{"compound": "monoclinic Hg2SO4", "space_group": "P2/c", "system": "neutral Hg vacancy, cell size N_atoms = 28", "method": "r2SCAN+D3(BJ)", "maximum host-atom displacement [Å]": 0.595}
{"compound": "V7Co6", "space_group": "R-3m", "method": "MACE-MPA-0 (machine-learned potential)", "Hill-averaged shear modulus G_H [GPa]": 78.29, "isotropic Young's modulus in the Voigt–Reuss–Hill (VRH) scheme [GPa]": 206.3, "elastic stiffness constant C11 [GPa]": 317.9, "elastic stiffness constant C12 [GPa]": 130.7, "elastic stiffness constant C13 [GPa]": 127.9, "elastic stiffness constant C33 [GPa]": 286.2}
{"compound": "trigonal Y2CI2", "space_group": "P-3m1", "method": "HSE12s+SOC", "m_e* [m0]": 0.46}
{"compound": "tetragonal TiRu5Si4", "space_group": "P4/mmm", "system": "(110) surface, slab thickness = 6.2 Å", "method": "r2SCAN", "E_surf [J m-2]": 1.91}
{"compound": "monoclinic Ta3Te2Se4", "space_group": "Cm", "method": "HSE06+D3(BJ)", "V/N [Å^3/atom]": 21.7}
{"compound": "MnFe4", "space_group": "Fmmm", "system": "(010) surface, 7.8 Å film", "method": "PBEsol", "remark": "doubtful", "DOS within ~0.2 eV of E_F [states/eV per atom]": 1.105, "spin polarisation near the Fermi level [%]": 3.57, "maximum spin magnetic moment on a single atom [μ_B]": 2.554}
{"compound": "tetragonal SrHI", "space_group": "P4/nmm", "system": "sheet, thickness of 2 layers", "method": "r2SCAN+D3(BJ)-ATM", "cleavage energy [J m-2]": 0.23}
{"compound": "ScV4Ru5", "space_group": "P4/mmm", "system": "(101) surface, 11.8 Å film", "method": "HSE06", "remark": "doubtful: it includes the strain energy of another functional's geometry", "E_surf [J m-2]": 2.52}